[r2SCAN+rVV10] Cd₈PtTe₃₂Zn₂₃ in #111, spin-restricted: cell volume per atom = 29.6 A^3/atom
[HSE06] KCuThS3 in Cmcm: cell volume per atom = 25.4 A^3/atom